DFT results

perturbation theory (r2SCAN) predicts that La6TeO12 (space group R-3) (temperature: 900, bands: hse06, carriers: electrons, doping: 19) has an electronic permittivity, as AMSET was given it of 4.1.

r2SCAN+U gives rhombohedral CoO3Pt (space group R-3, rhombohedral) a calculated least direct gap of 2.13 eV.

DFT-r2SCAN predicts that orthorhombic GeIn3O6 (space group Cmc2_1, orthorhombic) has a plasma energy in r2SCAN of 3.09 eV, a resistivity at 300 K of a square wire 8 nm wide in r2SCAN of 59.8 μΩ cm, a phonon-limited resistivity at 77 K by Ziman's formula in r2SCAN of 2.84 μΩ cm, a Drude lifetime of the electrons at 300 K in r2SCAN of 16.3 fs, a rise of the phonon-limited resistivity with temperature at 300 K in r2SCAN of 0.440 % per K and a ratio of the highest to the lowest resistivity by direction in r2SCAN of 1.58.

DFT-r2SCAN predicts that hexagonal barium germanate (space group P6_3cm, hexagonal) has a volume of 14.3 Å³/atom.

r2SCAN+U predicts that monoclinic Cu2NiO4Ti (space group P2/m, monoclinic) has a magnetic moment of 0.00 μB/atom.

r2SCAN+U gives rhombohedral Ba6Mn5O15 (space group R32, rhombohedral) (temperature: 300) (remark: without scattering by spins) a lattice thermal conductivity in its best direction at 300 K by the Boltzmann equation in r2SCAN+U of 4.27 W/(m K), a mean lattice thermal conductivity with one isotope of each element at 300 K by the Boltzmann equation in r2SCAN+U of 2.95 W/(m K), a lattice thermal conductivity along a at 300 K by the Boltzmann equation in r2SCAN+U of 2.28 W/(m K), a lattice thermal conductivity along b at 300 K by the Boltzmann equation in r2SCAN+U of 2.28 W/(m K) and a lattice thermal conductivity along c at 300 K by the Boltzmann equation in r2SCAN+U of 4.27 W/(m K).

DFT-PBEsol predicts that rhombohedral La3NaO6Ru (space group R-3c, rhombohedral) has a magnetic moment of 0.00 μB/atom.

DFT-r2SCAN predicts that monoclinic As2Cs2O16SnTiW2 (space group Pm, monoclinic) has a magnetic moment of 0.00 μB/atom.

DFT-r2SCAN predicts that trigonal As3Na13Sc2 (space group P-3m1, trigonal) has a magnetic moment of 0.00 μB/atom.

DFT-r2SCAN predicts that the (10-11) surface of Sr3In4Ga2As6 (space group P63mc) (remark: may be polar) has a surface energy of 0.71 J/m2.

DFT-r2SCAN gives Zr7MnCo12ZnInSn6 (space group F-43m) (remark: the magnetic order is undecided) a magnetic moment of 0.00 μB/atom.

DFT-r2SCAN predicts that hexagonal N2OsTc3 (space group P-6m2, hexagonal) has a formation energy of -0.04 eV/atom.

DFT-r2SCAN predicts that orthorhombic CdGeIn2N4 (space group Pmn2_1, orthorhombic) has a formation energy of -0.11 eV/atom.

AMSET without the carriers' screening of phonons (r2SCAN's bands fitted to HSE06's, with spin-orbit coupling) gives tetragonal Ag2GeTe4Zn (space group I-4, tetragonal) (temperature: 600, bands: hse06, carriers: electrons, doping: 19) a share of polar phonons in the pure crystal's scattering of electrons at 600 K of 79 %, a rate at which polar phonons scatter electrons in the pure crystal at 600 K of 30.8 per ps, a conductivity with 10¹⁹ electrons per cm³ at 600 K by AMSET of 163 S/cm and a Seebeck coefficient with 10¹⁹ electrons per cm³ at 600 K by AMSET of -283 μV/K.

r2SCAN+rVV10 predicts that Ba5O4 (space group I4/m) has a volume of 23.9 Å³/atom.

DFT-r2SCAN predicts that cubic MgRuSbSc (space group F-43m, cubic) has a formation energy of -0.26 eV/atom.

DFT-r2SCAN gives a cubic Mg4YZr3(2 1 1) slab (space group Im-3m, cubic) a surface energy of 1.39 J/m2.

DFT-r2SCAN predicts that hexagonal GeTa2 (space group P-62m, hexagonal) has a density of 14.28 g/cm³, an energy above competing phases of 129 meV/atom, a cohesive energy of 6.86 eV/atom and a states at Fermi level of 0.96 per eV per atom.

DFT-r2SCAN predicts that Li3GeAs3Te7 (space group P1) has a formation energy of -0.36 eV/atom.

a fit to the RPA's screening (on r2SCAN's bands) gives tetragonal ordered Ga0.25Al0.75Sb (space group I-42m, tetragonal) an inverse range of the screening of 1.13 Å⁻¹.

DFT-r2SCAN gives trigonal Ag3In14Rh13 (space group P-3m1, trigonal) a magnetic moment of 0.00 μB/atom.

DFT-r2SCAN predicts that monoclinic ClF3H8N4Zn4 (space group Cm, monoclinic) has a formation energy of -0.94 eV/atom.

DFT-PBEsol predicts that trigonal N2O9Si2Ta6 (space group P-3m1, trigonal) has a bulk modulus of 254 GPa.

DFT-r2SCAN predicts that a tetragonal N2ScZr(0 0 1) slab (space group P4/nmm, tetragonal) has a surface energy of 1.46 J/m2.